DFT results

LAK with a full core hole on r2SCAN geometries run on InGaZnO4 (amorphous), O atom (neighbours Ga at 1.86 Å (which has 4 O), Ga at 1.88 Å (4 O), In at 2.20 Å (5 O); 2.41 Å from the defect) at an O vacancy (charge +2; the missing O was bonded to 2 Ga and 1 Zn; nearest metals Ga at 1.6 Å, Zn at 1.9 Å, Zn at 2.5 Å, Ga at 2.8 Å and Zn at 3.1 Å) (remark: such values missed their lab check; a learned potential made the glass; includes a lasting rearrangement of the glass) finished: ΔE_onset (O K-edge XAS, relative to the same atom without the defect) = 1.01 eV, O K-edge absorption centroid shift relative to the same atom without the defect = 0.33 eV